Q: What does HSE06 give for bismuth-site germanium (GeBi) (8-fold site) in monoclinic RuBi₂O₆ [C2/m, monoclinic] (on 1 of 8 sublattice sites)?
A: The substitutional energy is -1.66 eV.

Q: What does SCAN+rVV10 give for monoclinic MgCd₃Zn₂O₆ [Pm, monoclinic]?
A: The computed largest gap near E_F is 0.523 eV and the computed E_LUMO − E_HOMO is 0.523 eV.

Q: What does PBEsol give for tetragonal Sr₄Ag₄TeS₃Br₄ [I4mm, tetragonal]?
A: The heat of formation is -1.24 eV per atom.

Task: estimate the TASK result for a (001) surface slab of BaMgS₂ (thickness ≈ 9 Å, indices referred to the ordered cell, Ca substituted for the outermost Ba).
Answer: computed min. direct gap 3.506 eV

Task: estimate the MACE-MPA-0 (machine-learned potential) result for cubic Fe₄Ir₄Mn₄Al₃Ga [P4̄3m, cubic].
Answer: heat of formation -0.32 eV per atom

Q: What does rev-vdW-DF2 give for selenium-site chlorine (ClSe) (site 3 of 5) in trigonal HfZr₂SSe₅ [P3m1, trigonal] (on 1 of 20 sublattice sites)?
A: The substitutional energy is -0.58 eV.

Task: estimate the PBEsol result for a neutral La interstitial in La6IrP2Se3 [P-1] (36-atom cell).
Answer: electronic DOS in a window of about ±0.4 eV centered on the Fermi energy 0.499 states/eV per atom

Task: estimate the r2SCAN+SOC result for the (101) surface of TaPt4 [I4/m] (13.3 Å film).
Answer: work function Φ 5.09 eV

Task: estimate the LDA result for AgGaSTe [Cc].
Answer: m_h* (harmonic average over directions) 0.134 m_e

Task: estimate the r2SCAN result for the (010) face of orthorhombic MnCoGe [Pnma, orthorhombic] (film thickness 5.6 Å).
Answer: work function Φ 4.62 eV

Task: estimate the LDA result for neutral antisite germanium on the tin sublattice (GeSn) (site 4 of 7) in triclinic ordered Sn₀.₄₃₇₅Ge₀.₅₆₂₅ [P1, triclinic] (Sn-rich case, periodic cell with 32 atoms) (remark: doubtful: it includes the strain energy of another functional's geometry).
Answer: formation enthalpy 0.00 eV

Q: What does r2SCAN give for monoclinic HfTa₂Nb₂C₅ [C2/m, monoclinic]?
A: The computed band gap E_g is 0.00 eV.